First-principles data

HSE06 predicts that K2Cu2ZrS4 (space group C2/m, #12) has a theoretical minimum direct band gap of 0.72 eV. r2SCANh predicts that InAlSiO4 (space group Pna21) has a theoretical minimum direct band gap of 3.50 eV and a density ρ of 3.68 g/cm^3. HSE06 gives NaLiW2N2F8 (space group P-4) a theoretical minimum direct band gap of 4.11 eV. PBEsol predicts that LiNbWO6 (space group P3, #143) has a theoretical minimum direct band gap of 2.75 eV. HSE06 predicts that CdIn2S4 (space group Fd-3m) has a theoretical minimum direct band gap of 2.43 eV. Experiment gives it a smallest direct gap of 2.5 eV (300 K, reflectivity). rev-vdW-DF2 gives TlF (space group P-43m, #215) a theoretical minimum direct band gap of 2.37 eV. r2SCAN+rVV10 predicts that TiVO2(OH)4 (space group C2, #5) has a theoretical minimum direct band gap of 1.38 eV. HSE06+D3 predicts that Zn2TeI2 (space group R-3m) has a theoretical minimum direct band gap of 0.82 eV and a density ρ of 5.27 g/cm^3.